Calculated properties

| Compound | Symmetry | Functional | Formation enthalpy [eV per atom] | experimental value |
|---|---|---|---|---|
| Cs8K8Pb15AuCl48 | No. 1 | r²SCAN+rVV10 | -1.75 | - |
| Rb2(SeH)I | P21/m | r²SCAN+rVV10 | -1.18 | - |
| CdCrO4 | No. 88 | DFT (r2SCAN) | -1.68 | - |
| Zn2GaPN4 | I-4 | r²SCAN+rVV10 | -0.65 | - |
| MgNi8Co3(PO4)8 | P1 | r²SCAN+U | -2.09 | - |
| Cs3SnTe3 | C2/c | r²SCAN+rVV10 | -1.07 | - |
| GdYGa2O6 | Pmc21 | DFT (r2SCAN) | -2.97 | - |
| rock salt TiN | No. 225 | r²SCAN+rVV10 | -2.03 | formation enthalpy = -336 kJ/mol, or -1.74 eV/atom (NaCl type, 298 K) |
| TlLaHfO4 | No. 129 | r²SCAN+rVV10 | -3.13 | - |
| Hf3GeO8 | No. 121 | r²SCAN+rVV10 | -3.37 | - |
| ErNi4Ge | Cmmm | DFT (r2SCAN) | -0.51 | - |
| Ta2NiSe4 | P-3m1 | r²SCAN+rVV10 | -0.73 | - |
| HfCl | Fm-3m | DFT (r2SCAN) | 0.14 | - |
| CsRuS2 | No. 15 | DFT (r2SCAN) | -0.83 | - |
| Co2MnSb | No. 123 | DFT (r2SCAN) | -0.06 | - |
| ZnNi2S4 | No. 227 | DFT (r2SCAN) | -0.53 | - |
| Zr3TaN4 | No. 221 | DFT (r2SCAN) | -1.68 | - |
| BaNb2O6 | No. 51 | r²SCANh | -3.10 | - |
| Y4CoGa12 | No. 229 | revTPSS | -0.65 | - |
| Ba3Lu4O9 | No. 155 | r²SCAN+rVV10 | -3.54 | - |
| Y2AgAl3 | Cm | DFT (r2SCAN) | -0.50 | - |
| LaAlTeO6 | P312 | DFT (r2SCAN) | -2.59 | - |
| Pb2Bi2Se5 | No. 164 | HSE06+D3 | -0.50 | - |
| PbMg7Zn4O12 | No. 156 | r²SCANh | -2.22 | - |
| Ag16Hg8Sn7VSe8S24 | No. 8 | r²SCAN+rVV10 | -0.30 | - |
| LaPr3Co8As8 | P4/mmm | DFT (r2SCAN) | -0.74 | - |
| Mn7Ge | No. 107 | DFT (r2SCAN) | -0.02 | - |
| Cu6ZnIn | No. 25 | DFT (r2SCAN) | -0.03 | - |
| Cd4Te3Se | Pmm2 | r²SCAN+rVV10 | -0.56 | - |
| Mo2CoB2 | No. 71 | DFT (r2SCAN) | -0.46 | - |
| ScHBr2 | P63/mmc | rev-vdW-DF2 | -1.40 | - |
| Cr3AlC2 MAX phase | No. 194 | DFT-PBEsol | -0.13 | - |